DFT results

ωB97X-D3(BJ) gives the gas-phase reaction MoO2Br2 + Si(OH)(CH3)(OSiH3)2 → MoO(OSi(CH3)(OSiH3)2)(OH)Br2 (second reactant: a molecular model of a silanol beside a methyl; surface modeled: a low-k organosilicate) a Mo Hirshfeld charge (first reactant) of 0.83 e, a length of the reacting H–O bond in the second reactant of 0.96 Å and a second-reactant Mayer bond order for the H–O bond that undergoes reaction of 0.93. DFT-LDA gives ZrO2:Y (Pca2₁, 6.25% cation-site substitution, 1.56% of O sites vacant for charge balance) ((001) film at -3% biaxial strain, one quasi-random Zr30Y2O63 cell, uniform polarization reversal with oxygen crossing the cation planes, through Pbcm) (remark: not checked against measurements) a ferroelectric switching barrier of 104.8 meV per formula unit, an end-point energy difference of the switching path (final minus initial) at fixed dopant arrangement of 1.5 meV per formula unit and a half the switched polarization along c of 67.7 μC/cm². rev-vdW-DF2//r2SCAN+rVV10 gives the reaction [C4H10O3P]H* + MoCl5 → [C4H10O3P]MoCl4* + HCl at a full inhibitor layer of butylphosphonic acid (bound by BuPO3H2 → PC4H10O3* + ½ H2; 5.7 per nm²) on clean (0001) facet of Ru (1.57 nm² cell) (remark: not checked against measurements; from a constrained structure, not a true saddle; the reference layer relaxed to a lower form) an energy of the transition state with respect to the separated reactants of 2.83 eV. r2SCAN meta-GGA predicts that a Ga atom (neighbours O at 1.84, 1.86, 1.87 and 1.88 Å; nearest metal Ga at 3.09 Å; 3.85 Å from the defect) at an O vacancy (charge +1; the missing O was bonded to 3 Ga; nearest metals Ga at 1.7 Å, Ga at 2.7 Å, Ga at 2.7 Å, Ga at 3.2 Å and Ga at 3.3 Å) in amorphous In-Ga mixed oxide with a molar In-to-Ga ratio of 1:5 (remark: a learned potential made the glass; this form is never the stable one in HSE06) has a l = 0 component of the spin population in the atom's PAW augmentation sphere of 0.002 electrons, an atomic p spin population (PAW sphere) of 0.001 electrons and a local d spin magnetization in the PAW sphere of 0.000 electrons.